DFT results

At the PBE level, Ba2AgSb (Fm-3m) (+0.5% (110) biaxial strain) (remark: doubtful: the gap is so narrow that the bands may be inverted) shows an electron effective mass m* of 0.15 m₀.

Experiment gives unstrained SiC (phase not stated) an electron mass of 0.6 m_e (mean value). At the GFN1-xTB (tight binding) level, 14H-silicon carbide (P3m1) (-2.4% (0001) biaxial strain) shows an electron effective mass m* of 0.63 m₀.

At the PBE level, Sr2HfSnO6 (I4/m) shows an electron effective mass m* of 0.38 m₀.

According to PBE, a sheet of Ga2SeS (+1% biaxial strain in its plane) has an electron effective mass m* of 0.19 m₀.

At the PBEsol level, cubic double perovskite strontium zinc tungstate shows an electron effective mass m* of 1.60 m₀.

According to AM05, Tl2CO3 (thallous carbonate) (C2/m) ((010) plane strained biaxially by +4.5%, remaining dimensions unchanged) (remark: doubtful) has an electron effective mass m* of 0.56 m₀.

When TiS2 (C6, P-3m1) is measured, the electron mass is 1.5 m_e (single crystal, 9e+20 carriers per cm³, 298 K, n-type, Ti-rich). At the GFN1-xTB (tight binding) level, TiS2 (I-42d) (at 1 GPa) (remark: doubtful: it relaxed to a cell whose proportions differ from the given one's by over 8%) shows an electron effective mass m* of 2.54 m₀.

At the rSCAN level, La5ScO9 (R3) shows an electron effective mass m* of 1.09 m₀.

According to r²SCAN, SrAl2TiO6 (R32) (6 GPa) (remark: doubtful) has an electron effective mass m* of 2.00 m₀.

According to PBEsol, PbZnSe2 (P3m1) has an electron effective mass m* of 0.35 m₀.

According to PBEsol+U, CuAlAsCl (R3m) has an electron effective mass m* of 0.21 m₀.

At the PBEsol level, Ca3AsPO8 (R3m) (+1% strain applied along the [11-20] axis) shows an electron effective mass m* of 0.51 m₀.

According to PBE, ordered Cd0.25Zn0.75S (P3m1) (-2.4% strain applied along the [1-100] axis) has an electron effective mass m* of 0.17 m₀.

According to PBEsol, PbSi4C5 (I-4) has an electron effective mass m* of 0.34 m₀.

At the PBEsol+D3(BJ) level, SnSiO4 (Cmmm) (+2% biaxial strain in the (001) plane) shows an electron effective mass m* of 0.26 m₀.

At the PBEsol level, PbTi2SnO6 (P4mm) (remark: doubtful) shows an electron effective mass m* of 0.91 m₀.

At the PBEsol level, Ba2LaTaO6 (Pmm2) (at 2 GPa) (remark: doubtful: two programs disagree under PBEsol) shows an electron effective mass m* of 2.01 m₀.

At the PBEsol level, Ca2F3Cl (R3m) (at 2 GPa) shows an electron effective mass m* of 0.56 m₀.

According to LDA, MgCd4S4Se (I-4m2) has an electron effective mass m* of 0.13 m₀.

According to PBE, ordered Sc0.5In0.5N (P4/mmm) has an electron effective mass m* of 0.09 m₀.

Measurements on In2O3 (Ia-3) find an electron mass of 0.3 m_e (crystalline). According to BLYP, Rh2O3(II)-type indium sesquioxide has an electron effective mass m* of 0.12 m₀.

According to LDA, Sn2Ge2SSe3 (Pm) (+3.6% shear strain between [010] and [001]) (remark: doubtful) has an electron effective mass m* of 0.22 m₀.

At the PBE level, InScAl2N4 (Pm) (on the lattice of InGaAl2N4) shows an electron effective mass m* of 0.28 m₀.

According to PBEsol, BaSrTi2O6 (BST50) (P4/mmm) (uniaxial strain ∥ [110]: -2.4%, transverse dimensions constant) has an electron effective mass m* of 0.54 m₀.